First-principles data

ωB97X-D3(BJ) gives the vapor-phase conversion of TaH₂Br₃ and BH₃ into TaH₃Br₂ and BH₂Br by exchange of ligands a Ta–Br interatomic distance for the bond that reacts in the first reactant of 2.41 Å, a Mayer bond order of the reacting Ta-Br bond in the first reactant of 1.18, a Ta Hirshfeld charge (first reactant) of 0.48 e, a r(B-H) for the reacting bond of reactant 2 of 1.20 Å, a Mayer's bond order for the reacting boron-hydrogen bond in the second-listed reactant of 0.98 and a Hirshfeld atomic charge q(B) in the second reactant of 0.18 e.